First-principles data

monoclinic Mg<sub>2</sub>Cd<sub>2</sub>STe<sub>3</sub> (space group Cm), (010) facet, 6.7 Å film by TASK -> CBM depth below vacuum 2.50 eV
tetragonal Cd<sub>2</sub>Hg<sub>2</sub>ZnTe<sub>5</sub> (space group I-4m2), (100) facet, 9.1 Å film by HSEsol -> CBM depth below vacuum 3.99 eV